First-principles data

amorphous InGaZnO4 (cooled at 3 K/ps), O atom (bonded to 1 In, 1 Ga and 1 Zn; 2.87 Å from the defect) at an O vacancy holding one H (charge +1; as H on metal; the missing O was bonded to 1 In, 1 Ga and 2 Zn; nearest metals Zn at 1.8 Å, In at 2.2 Å, Zn at 2.3 Å, Zn at 3.0 Å and Ga at 3.1 Å); HSE06 on r2SCAN geometries (remark: such values missed their lab check; a learned potential made the glass); C_Q(¹⁷O) 5.13 MHz